Calculated properties

| formula | space group | functional | mean electron effective mass [electron masses] |
|---|---|---|---|
| AsSbSeTe2 | R3m | r2SCAN+rVV10 | 0.35 |